Simulation summary

[HSE06 hybrid DFT] orthorhombic CrTe2 (space group Pnnm), -0.5% biaxial strain in the (001) plane (remark: not the ground state): theoretical bandgap = 0.00 eV
[r2SCAN+rVV10] W4Te5S3 (space group Cm): lattice parameter along the a axis = 28.22 Å, length of lattice vector b = 3.392 Å, unit-cell parameter c = 5.827 Å, mass density = 8.854 g cm⁻³, mean nearest-neighbor separation = 2.535 Å, interaxial angle β in the conventional cell = 98.82 degrees
[rev-vdW-DF2] trigonal InGa7Se7S (space group P3m1), +1% biaxial strain in the (0001) plane: electron band mass = 0.09 m_e
[r2SCAN meta-GGA] monoclinic Pd4Au5 (space group C2/m): optical reflectance for 589 nm light = 61.41 %, extinction coefficient k at 193 nm = 1.514
[GGA-PBEsol] tetragonal AgAuGa2Se4 (space group I-4): V/N = 24.4 Å³ per atom
[r2SCAN meta-GGA] monoclinic Pd4AgAu2 (space group C2), Imm2 order: mean density of states in a window of roughly ±0.4 eV centred on E_F = 0.979 states/eV per atom, energy relative to the C2/c ordering = 5.969 meV atom⁻¹
[AM05] tetragonal Zr5Ni4Al (space group P4/m) (remark: doubtful: it includes the strain energy of another functional's geometry): formation energy from the elements = -0.47 eV/atom
[r2SCAN meta-GGA] UAl2 (space group Fd-3m), +0.8% uniaxial strain along [001] (remark: doubtful): V/N = 19.2 Å³ per atom
[r2SCAN meta-GGA] tetragonal LaAu4Al3 (space group P4/mmm): incompressibility = 102 GPa
[HSE06 hybrid DFT] rhombohedral TlInF6 (space group R-3) (remark: doubtful: it relaxed to a cell whose proportions differ from the given one's by over 8%): electron band mass = 0.50 m_e
[GGA-PBEsol] orthorhombic Nb3W3Mo2 (space group Cmm2), +3% uniaxial strain along [100], other dimensions held: mean density of states in a window of roughly ±0.2 eV centred on E_F = 0.596 states/eV per atom, total energy per atom referenced to zero strain = 18.41 meV atom⁻¹, uniaxial stress (tension positive) = 11.77 GPa
[HSE06 hybrid DFT] orthorhombic Cd2GeO4 (space group Pbam), on the lattice of Cd2SnO4: theoretical smallest valence-to-conduction band gap at the same k-point = 1.634 eV
[HISS] delafossite CuInO2 (space group R-3m), +4.5% shear strain between [1-100] and [11-20]: electron band mass = 0.48 m_e
[evGW0@r2SCAN] chalcopyrite CuGaTe2 (space group I-42d): theoretical smallest valence-to-conduction band gap at the same k-point = 1.231 eV [measured: band gap 1.23 eV (chalcopyrite)]
[r2SCAN meta-GGA] MgYNO (space group Pca21): V/N = 12.9 Å³ per atom
[r2SCAN meta-GGA] monoclinic KGdSeS (space group P2/m): orientationally averaged effective hole mass (harmonic average) = 0.486 m_e, Hill shear modulus = 27.03 GPa, modulus of elasticity (Hill average) = 66.62 GPa, largest atomic spin magnetic moment = 7.009 Bohr magnetons, ν_VRH = 0.232, speed of sound (longitudinal, polycrystalline) = 4.136 km s⁻¹